Computed values

Within r2SCAN, Hf2Rh2BiAs [Pm] is found to have a theoretical lowest direct bandgap including spin-orbit interaction of 0.47 eV.
tetragonal ZrV [#129] was studied in r2SCAN, where its atomic volume equals 19 Å³/atom.
BaRhNbO6 [C2] was studied in r2SCAN, where its second-order elastic constant C44 equals 49.0 GPa, its second-order elastic constant C55 equals 44.9 GPa, its second-order elastic constant C66 equals 22.2 GPa, its second-order elastic constant C15 equals -16.2 GPa, its second-order elastic constant C25 equals -3.0 GPa and its second-order elastic constant C35 equals -25.2 GPa.
Within r2SCAN+U, Fe17O18 [P-1] is found to have a Bader partial charge averaged over Fe sites of 1.48 e and a Bader partial charge averaged over O sites of -1.40 e.
Within r2SCAN, CuTiF6 [P-1] is found to have a hole effective mass at 28 degrees from the direction perpendicular to the bc plane of 9.6 m₀ and a hole eff. mass (8° from c) of 22 m₀.
Within r2SCAN, tetragonal SrRhIrB2 [#119] is found to have a second-order elastic constant C11 of 297 GPa, a second-order elastic constant C12 of 109 GPa, a second-order elastic constant C13 of 29.8 GPa, a second-order elastic constant C33 of 130 GPa, a second-order elastic constant C44 of 37.3 GPa and a second-order elastic constant C66 of 153 GPa.
Within r2SCAN+U shifted to the HSE06 gap, triclinic Co2MnV3(PO4)6 [#1] is found to have a real part of the refractive index at 589 nm with the electric field 53° off the a axis of 1.59, a real part of the refractive index at 589 nm with the electric field 39° off the a axis of 1.75 and a refractive index at 38° from [001] at a wavelength of 589 nm of 1.82.
Within r2SCAN, tetragonal Ba5MgIn2 [#140] is found to have a Ba 5p electron count per atom (filled states) of 6.0, an occupied Ba 5p band centre relative to E_F of -14.46 eV, an In 5s electron count per atom (filled states) of 1.6, an occupied In 5s band centre relative to E_F of -4.94 eV, an In 5p electron count per atom (filled states) of 3.1 and an occupied In 5p band centre relative to E_F of -0.87 eV.